Computed values

1. β-Ga$_{2}$O$_{3}$ (010) surface without adsorbates, C atom (bonded to 2 C and N) of intact adsorbed aniline, coverage 0.73 per nm²: HSE06 ΔSCF on r²SCAN+rVV10 geometries (remark: not checked against measurements; the surface is metastable, as it has a lower form) shift in carbon 1s binding energy from that of carbon bonded to nitrogen and 2 carbon atoms in aniline vapour 0.85 eV
2. bixbyite In$_{2}$O$_{3}$ [Ia$\bar{3}$], Tc-on-In substitution, on the In site with 6 O neighbours at a mean 2.18 Å, net spin 2 μB at charge +2 and 3 μB at charge +1, in a metastable form at charge +2: HISS (remark: this method missed its lab check) (+2/+1) defect level above the top of the valence band 1.03 eV, (+2/+1) defect level below the bottom of the conduction band 2.52 eV
3. Ti$_{2}$AlN [P6$_{3}$/mmc], F bound to the Al vacancy, F next to 3 Ti: r2SCAN F Bader charge -0.83 e, V$_{Bader}$(F) 11.1 Å³
4. V_N near the SiO$_{2}$/Al$_{0.25}$Ga$_{0.75}$N interface on the polar faces of Al$_{0.25}$Ga$_{0.75}$N, 3.9 Å into the Al0.25Ga0.75N from interface 1, the metal face, (0001), of Al0.25Ga0.75N against SiO2, total charge +2, reaction: H in the N vacancy → the vacancy + H on a nearby anion: r2SCAN (remark: one path at one site in one model; the products have a lower arrangement; only H's modes are counted; not checked against measurements) zero-point energy of the transition state minus that of the reactant state, with hydrogen 0.000 eV, zero-point energy contribution to the forward reaction barrier for deuterium 0.000 eV, zero-point energy correction to the reverse barrier for hydrogen -0.180 eV, zero-point contribution to the barrier of the back reaction with deuterium -0.127 eV, ΔE$_{ZPE}$ (reaction, H) 0.180 eV, zero-point energy contribution to ΔE of reaction, with deuterium 0.127 eV